Relaxed structures from a DFT study of Ru at the coincidence interface of Rh(111) with bcc Ta(110)

They can include metastable forms and reference structures, such as a clean host or a free molecule. Learned potentials proposed many of the starting structures, and made any amorphous part.

A periodic cell (Rh83RuTa40), relaxed in r2SCAN with the first 22 atoms held:
124
Lattice="-4.0309 6.9817 0 -6.7181 -6.9817 0 -1.6862 0.5122 24.852" pbc="T T T"
Ta -6.962 -2.056 20.617
Ta -7.423 0.761 20.642
Ta -2.049 0.761 20.642
Ta -5.618 4.926 20.617
Ta -9.33 -3.496 20.652
Ta -9.821 -0.754 20.651
Ta -4.446 -0.754 20.651
Ta -10.343 2.073 20.652
Ta -4.969 2.073 20.652
Ta -7.986 3.486 20.652
Rh -5.959 -2.443 22.842
Rh -4.616 4.539 22.842
Rh -7.479 -4.71 22.873
Rh -8.701 -2.368 22.888
Rh -7.414 -0.171 22.936
Rh -8.74 2.199 22.877
Rh -3.366 2.199 22.877
Rh -6.136 2.272 22.873
Rh -7.358 4.614 22.888
Rh -6.07 6.811 22.936
Rh -10.134 -0.016 22.974
Rh -4.759 -0.016 22.974
Rh -7.065 -6.047 0.294
Rh -8.378 -3.718 0.295
Rh -5.703 -3.693 0.27
Rh -9.741 -1.389 0.298
Rh -7.085 -1.358 0.313
Rh -4.367 -1.389 0.298
Rh -1.711 -1.358 0.312
Rh -5.721 0.934 0.294
Rh -8.423 0.983 0.315
Rh -3.048 0.983 0.315
Rh -7.035 3.263 0.295
Rh -4.359 3.289 0.27
Rh -7.053 -4.475 2.478
Rh -8.405 -2.151 2.486
Rh -3.029 -2.151 2.486
Rh -5.719 -2.149 2.486
Rh -9.752 0.178 2.484
Rh -7.066 0.184 2.486
Rh -4.377 0.178 2.484
Rh -1.691 0.184 2.486
Rh -8.4 2.517 2.483
Rh -5.709 2.507 2.479
Rh -3.026 2.517 2.482
Rh -4.375 4.833 2.485
Rh -5.716 -5.248 4.67
Rh -7.059 -2.924 4.674
Rh -4.372 -2.925 4.674
Rh -8.402 -0.595 4.675
Rh -5.715 -0.594 4.673
Rh -3.028 -0.595 4.676
Rh -7.057 1.733 4.673
Rh -4.372 1.734 4.671
Rh -1.684 1.735 4.673
Rh -5.717 4.057 4.678
Rh -3.029 4.058 4.678
Rh -4.373 6.387 4.675
Rh -7.06 -6.02 6.864
Rh -8.407 -3.695 6.866
Rh -5.718 -3.707 6.866
Rh -9.741 -1.368 6.866
Rh -7.052 -1.374 6.864
Rh -4.367 -1.372 6.862
Rh -8.4 0.96 6.864
Rh -5.714 0.961 6.862
Rh -3.027 0.96 6.866
Rh -7.066 3.285 6.87
Rh -4.373 3.275 6.867
Rh -5.711 5.607 6.865
Rh -5.696 -2.17 9.035
Rh -7.039 0.168 9.031
Rh -1.66 0.168 9.037
Rh -4.354 4.813 9.033
Rh -7.087 -4.452 9.054
Rh -8.4 -2.125 9.058
Rh -3.022 -2.122 9.059
Rh -9.753 0.201 9.052
Rh -4.379 0.206 9.056
Rh -8.417 2.505 9.082
Rh -5.736 2.528 9.062
Rh -3.047 2.501 9.092
Rh -5.665 -0.65 11.218
Rh -4.332 6.322 11.224
Rh -7.067 -2.875 11.326
Rh -4.294 -2.947 11.326
Rh -8.391 -0.502 11.261
Rh -3.025 -0.496 11.269
Rh -7.083 1.692 11.309
Rh -1.73 1.69 11.313
Ru -4.462 1.76 11.326
Rh -2.957 4.02 11.329
Rh -5.711 4.085 11.319
Rh -9.845 1.768 11.355
Ta -7.814 -4.163 13.546
Ta -5.457 -2.751 13.548
Ta -11.356 0.074 13.547
Ta -5.982 0.074 13.546
Ta -8.382 -1.442 13.554
Ta -2.996 -1.446 13.553
Ta -8.842 1.377 13.578
Ta -3.474 1.38 13.573
Ta -6.467 2.811 13.553
Ta -4.116 4.223 13.552
Ta -6.342 -4.878 15.939
Ta -9.325 -3.471 15.923
Ta -6.9 -2.09 15.918
Ta -9.857 -0.686 15.915
Ta -4.483 -0.689 15.913
Ta -7.422 0.71 15.928
Ta -2.049 0.71 15.923
Ta -4.997 2.104 15.949
Ta -7.983 3.507 15.921
Ta -5.557 4.891 15.921
Ta -7.821 -4.187 18.28
Ta -5.433 -2.784 18.259
Ta -8.382 -1.387 18.269
Ta -3.007 -1.387 18.271
Ta -11.321 0.007 18.285
Ta -5.947 0.006 18.285
Ta -8.903 1.412 18.279
Ta -3.527 1.411 18.28
Ta -6.477 2.795 18.28
Ta -4.089 4.199 18.259

A slab (Rh83RuTa40), relaxed in r2SCAN with the first 22 atoms held:
124
Lattice="-4.0309 6.9817 0 -6.7181 -6.9817 0 0 0 35.43" pbc="T T F"
Ta -6.312 -4.909 13.519
Ta -3.955 -3.496 13.519
Ta -6.962 -2.056 13.484
Ta -9.821 -0.754 13.518
Ta -4.446 -0.754 13.518
Ta -7.423 0.761 13.509
Ta -2.049 0.761 13.509
Ta -4.969 2.073 13.519
Ta -2.612 3.486 13.519
Ta -5.618 4.926 13.484
Rh -4.709 -4.783 15.744
Rh -7.479 -4.71 15.74
Rh -5.959 -2.443 15.709
Rh -3.366 2.199 15.744
Rh -6.136 2.272 15.74
Rh -4.616 4.539 15.709
Rh -8.701 -2.368 15.755
Rh -3.327 -2.368 15.755
Rh -7.414 -0.171 15.803
Rh -2.039 -0.171 15.803
Rh -10.134 -0.016 15.841
Rh -4.759 -0.016 15.841
Ta -7.837 -4.188 6.5
Ta -5.414 -2.789 6.498
Ta -8.371 -1.394 6.501
Ta -2.997 -1.394 6.501
Ta -5.955 0.002 6.499
Ta -0.581 0.002 6.499
Ta -8.912 1.397 6.505
Ta -3.537 1.397 6.505
Ta -6.493 2.794 6.5
Ta -4.071 4.192 6.498
Ta -6.356 -4.885 8.789
Ta -3.94 -3.489 8.78
Ta -6.897 -2.094 8.787
Ta -9.852 -0.696 8.787
Ta -4.478 -0.696 8.788
Ta -7.429 0.7 8.79
Ta -2.054 0.7 8.79
Ta -5.012 2.097 8.789
Ta -2.597 3.492 8.78
Ta -5.553 4.887 8.787
Ta -7.822 -4.192 11.138
Ta -5.429 -2.787 11.127
Ta -8.379 -1.393 11.138
Ta -3.004 -1.392 11.138
Ta -8.909 1.402 11.143
Ta -3.534 1.403 11.143
Ta -6.478 2.789 11.138
Ta -4.086 4.195 11.127
Ta -5.948 -0.001 11.155
Ta -0.574 -0.001 11.155
Rh -6.077 -5.488 18.038
Rh -7.388 -3.182 17.993
Rh -4.69 -3.207 18.014
Rh -6.054 -0.876 18.019
Rh -8.771 -0.845 18.034
Rh -3.396 -0.846 18.034
Rh -7.408 1.448 18.016
Rh -2.034 1.447 18.015
Rh -4.734 1.493 18.037
Rh -6.044 3.801 17.99
Rh -3.347 3.775 18.015
Rh -4.71 6.106 18.02
Rh -6.055 -3.955 20.202
Rh -7.404 -1.636 20.207
Rh -4.716 -1.639 20.207
Rh -2.03 -1.638 20.207
Rh -8.749 0.694 20.208
Rh -6.063 0.691 20.209
Rh -3.376 0.694 20.208
Rh -0.688 0.69 20.209
Rh -7.394 3.021 20.202
Rh -4.711 3.027 20.204
Rh -2.02 3.022 20.202
Rh -3.372 5.343 20.208
Rh -7.4 -4.736 22.398
Rh -4.714 -4.734 22.393
Rh -8.743 -2.411 22.403
Rh -6.056 -2.417 22.393
Rh -3.371 -2.413 22.401
Rh -10.085 -0.082 22.399
Rh -7.398 -0.083 22.4
Rh -4.714 -0.083 22.4
Rh -2.026 -0.083 22.398
Rh -6.056 2.245 22.396
Rh -3.363 2.246 22.391
Rh -4.712 4.569 22.398
Rh -6.054 -5.511 24.605
Rh -7.399 -3.185 24.608
Rh -4.713 -3.185 24.608
Rh -8.746 -0.86 24.602
Rh -3.367 -0.861 24.601
Rh -6.058 -0.848 24.614
Rh -7.39 1.463 24.611
Rh -4.722 1.464 24.611
Rh -2.029 1.468 24.604
Rh -6.057 3.798 24.602
Rh -3.37 3.794 24.607
Rh -4.713 6.124 24.606
Rh -6.055 -3.961 26.786
Rh -7.395 -1.624 26.781
Rh -4.726 -1.617 26.78
Rh -2.03 -1.637 26.779
Rh -8.728 0.694 26.779
Ru -6.059 0.693 26.806
Rh -3.389 0.688 26.779
Rh -0.684 0.693 26.779
Rh -7.392 3 26.78
Rh -4.723 3.006 26.779
Rh -2.033 3.012 26.783
Rh -3.367 5.353 26.78
Rh -7.4 -4.737 28.93
Rh -4.712 -4.733 28.94
Rh -8.746 -2.411 28.929
Rh -6.053 -2.412 28.939
Rh -3.366 -2.408 28.926
Rh -10.087 -0.082 28.93
Rh -7.389 -0.076 28.93
Rh -4.722 -0.077 28.931
Rh -2.023 -0.085 28.928
Rh -6.055 2.235 28.93
Rh -3.368 2.245 28.938
Rh -4.712 4.578 28.927

A slab (Rh84RuTa40), relaxed in r2SCAN with the first 22 atoms held:
125
Lattice="-4.0309 6.9817 0 -6.7181 -6.9817 0 0 0 35.43" pbc="T T F"
Ta -6.312 -4.909 13.519
Ta -3.955 -3.496 13.519
Ta -6.962 -2.056 13.484
Ta -9.821 -0.754 13.518
Ta -4.446 -0.754 13.518
Ta -7.423 0.761 13.509
Ta -2.049 0.761 13.509
Ta -4.969 2.073 13.519
Ta -2.612 3.486 13.519
Ta -5.618 4.926 13.484
Rh -4.709 -4.783 15.744
Rh -7.479 -4.71 15.74
Rh -5.959 -2.443 15.709
Rh -3.366 2.199 15.744
Rh -6.136 2.272 15.74
Rh -4.616 4.539 15.709
Rh -8.701 -2.368 15.755
Rh -3.327 -2.368 15.755
Rh -7.414 -0.171 15.803
Rh -2.039 -0.171 15.803
Rh -10.134 -0.016 15.841
Rh -4.759 -0.016 15.841
Ru -5.008 2.094 4.8
Ta -8.37 -1.394 6.436
Ta -5.939 0.018 6.396
Ta -4.085 4.179 6.396
Ta -7.806 -4.129 6.476
Ta -5.401 -2.816 6.474
Ta -2.996 -1.394 6.467
Ta -0.59 0.03 6.474
Ta -8.936 1.339 6.482
Ta -3.487 1.395 6.544
Ta -6.538 2.798 6.536
Ta -6.354 -4.884 8.781
Ta -3.964 -3.48 8.816
Ta -6.889 -2.081 8.75
Ta -9.858 -0.708 8.751
Ta -4.478 -0.691 8.78
Ta -7.432 0.694 8.779
Ta -2.029 0.692 8.827
Ta -2.591 3.499 8.768
Ta -5.553 4.884 8.779
Ta -5.011 2.098 8.862
Ta -7.821 -4.199 11.136
Ta -5.437 -2.782 11.125
Ta -8.378 -1.392 11.117
Ta -3.005 -1.392 11.141
Ta -8.907 1.411 11.141
Ta -4.084 4.19 11.124
Ta -5.949 0.006 11.152
Ta -0.566 -0.003 11.152
Ta -3.526 1.402 11.161
Ta -6.484 2.792 11.154
Rh -6.075 -5.486 18.036
Rh -7.385 -3.178 17.99
Rh -4.688 -3.204 18.015
Rh -6.051 -0.874 18.019
Rh -8.768 -0.844 18.034
Rh -3.394 -0.844 18.034
Rh -7.405 1.449 18.016
Rh -2.031 1.45 18.016
Rh -4.731 1.496 18.036
Rh -6.041 3.803 17.99
Rh -3.344 3.777 18.015
Rh -4.708 6.108 18.02
Rh -6.05 -3.951 20.204
Rh -7.4 -1.635 20.206
Rh -4.711 -1.635 20.207
Rh -2.025 -1.635 20.206
Rh -8.746 0.698 20.208
Rh -6.059 0.694 20.208
Rh -3.371 0.698 20.208
Rh -0.684 0.694 20.208
Rh -7.391 3.024 20.202
Rh -4.706 3.03 20.204
Rh -2.016 3.024 20.202
Rh -3.368 5.346 20.207
Rh -7.394 -4.732 22.394
Rh -4.705 -4.733 22.398
Rh -8.738 -2.407 22.4
Rh -6.051 -2.408 22.397
Rh -3.364 -2.408 22.4
Rh -10.081 -0.079 22.398
Rh -7.394 -0.079 22.397
Rh -4.707 -0.079 22.397
Rh -2.02 -0.079 22.398
Rh -6.051 2.25 22.394
Rh -3.361 2.248 22.398
Rh -4.707 4.574 22.397
Rh -6.049 -5.508 24.602
Rh -7.393 -3.181 24.604
Rh -4.706 -3.18 24.604
Rh -8.737 -0.854 24.604
Rh -6.05 -0.853 24.604
Rh -3.363 -0.854 24.604
Rh -7.394 1.474 24.602
Rh -4.706 1.474 24.602
Rh -2.019 1.474 24.602
Rh -6.05 3.801 24.604
Rh -3.362 3.802 24.604
Rh -4.707 6.129 24.604
Rh -6.051 -3.957 26.782
Rh -7.395 -1.63 26.782
Rh -4.708 -1.63 26.782
Rh -2.02 -1.63 26.782
Rh -8.738 0.697 26.782
Rh -6.051 0.698 26.781
Rh -3.364 0.697 26.782
Rh -0.676 0.698 26.781
Rh -7.395 3.025 26.783
Rh -4.707 3.024 26.781
Rh -2.021 3.025 26.783
Rh -3.364 5.352 26.782
Rh -7.391 -4.73 28.934
Rh -4.704 -4.73 28.935
Rh -8.734 -2.403 28.934
Rh -6.047 -2.402 28.934
Rh -3.36 -2.403 28.934
Rh -10.078 -0.075 28.934
Rh -7.391 -0.075 28.934
Rh -4.703 -0.075 28.934
Rh -2.017 -0.075 28.934
Rh -6.048 2.252 28.934
Rh -3.36 2.252 28.934
Rh -4.704 4.579 28.934

A slab (Rh83RuTa40), relaxed in r2SCAN with the first 22 atoms held:
124
Lattice="-4.0309 6.9817 0 -6.7181 -6.9817 0 0 0 35.43" pbc="T T F"
Ta -6.312 -4.909 13.519
Ta -3.955 -3.496 13.519
Ta -6.962 -2.056 13.484
Ta -9.821 -0.754 13.518
Ta -4.446 -0.754 13.518
Ta -7.423 0.761 13.509
Ta -2.049 0.761 13.509
Ta -4.969 2.073 13.519
Ta -2.612 3.486 13.519
Ta -5.618 4.926 13.484
Rh -4.709 -4.783 15.744
Rh -7.479 -4.71 15.74
Rh -5.959 -2.443 15.709
Rh -3.366 2.199 15.744
Rh -6.136 2.272 15.74
Rh -4.616 4.539 15.709
Rh -8.701 -2.368 15.755
Rh -3.327 -2.368 15.755
Rh -7.414 -0.171 15.803
Rh -2.039 -0.171 15.803
Rh -10.134 -0.016 15.841
Rh -4.759 -0.016 15.841
Ta -7.837 -4.188 6.5
Ta -5.414 -2.789 6.497
Ta -8.371 -1.395 6.501
Ta -2.997 -1.394 6.501
Ta -5.955 0.002 6.499
Ta -0.58 0.002 6.499
Ta -8.912 1.397 6.504
Ta -3.537 1.397 6.505
Ta -6.493 2.794 6.499
Ta -4.071 4.192 6.497
Ta -6.355 -4.885 8.789
Ta -3.94 -3.489 8.78
Ta -6.897 -2.094 8.787
Ta -9.852 -0.696 8.787
Ta -4.477 -0.696 8.787
Ta -7.429 0.7 8.79
Ta -2.054 0.7 8.79
Ta -5.012 2.097 8.789
Ta -2.597 3.492 8.78
Ta -5.553 4.888 8.787
Ta -7.821 -4.192 11.138
Ta -5.429 -2.787 11.127
Ta -8.379 -1.393 11.138
Ta -3.005 -1.393 11.138
Ta -8.908 1.402 11.143
Ta -3.534 1.403 11.143
Ta -6.478 2.789 11.138
Ta -4.086 4.195 11.127
Ta -5.948 -0.001 11.155
Ta -0.574 0 11.155
Rh -6.078 -5.487 18.035
Rh -7.388 -3.18 17.991
Rh -4.69 -3.206 18.015
Rh -6.054 -0.875 18.019
Rh -8.771 -0.845 18.034
Rh -3.397 -0.845 18.034
Rh -7.408 1.448 18.015
Rh -2.034 1.448 18.017
Rh -4.734 1.494 18.036
Rh -6.044 3.802 17.991
Rh -3.347 3.776 18.016
Rh -4.71 6.106 18.02
Rh -6.055 -3.954 20.204
Rh -7.404 -1.637 20.208
Rh -4.717 -1.639 20.206
Rh -2.03 -1.638 20.207
Rh -8.75 0.695 20.208
Rh -6.064 0.692 20.207
Rh -3.376 0.695 20.209
Rh -0.688 0.692 20.207
Rh -7.396 3.021 20.202
Rh -4.711 3.028 20.204
Rh -2.021 3.022 20.203
Rh -3.372 5.343 20.208
Rh -7.401 -4.736 22.395
Rh -4.711 -4.737 22.398
Rh -8.745 -2.411 22.402
Rh -6.057 -2.411 22.399
Rh -3.371 -2.412 22.401
Rh -10.088 -0.083 22.399
Rh -7.4 -0.083 22.399
Rh -4.712 -0.081 22.393
Rh -2.028 -0.084 22.389
Rh -6.058 2.246 22.394
Rh -3.368 2.246 22.4
Rh -4.713 4.57 22.399
Rh -6.058 -5.513 24.604
Rh -7.402 -3.186 24.607
Rh -4.715 -3.184 24.607
Rh -8.745 -0.858 24.606
Rh -6.055 -0.856 24.598
Rh -3.37 -0.858 24.601
Rh -7.401 1.468 24.604
Rh -4.712 1.47 24.603
Rh -2.027 1.465 24.596
Rh -6.056 3.797 24.606
Rh -3.37 3.798 24.608
Rh -4.718 6.126 24.597
Rh -6.055 -3.966 26.784
Rh -7.405 -1.636 26.797
Rh -4.716 -1.633 26.782
Rh -2.028 -1.633 26.784
Rh -8.747 0.698 26.785
Rh -6.059 0.691 26.782
Rh -3.371 0.691 26.785
Rh -0.685 0.693 26.78
Rh -7.403 3.021 26.788
Rh -4.721 3.016 26.783
Rh -2.03 3.02 26.797
Rh -3.371 5.348 26.796
Rh -7.412 -4.709 28.942
Rh -4.716 -4.738 28.937
Ru -8.745 -2.41 28.867
Rh -6.072 -2.409 28.941
Rh -3.37 -2.407 28.938
Rh -10.071 -0.104 28.942
Rh -7.411 -0.094 28.941
Rh -4.72 -0.089 28.937
Rh -2.021 -0.077 28.934
Rh -6.051 2.253 28.938
Rh -3.361 2.262 28.942
Rh -4.697 4.573 28.941
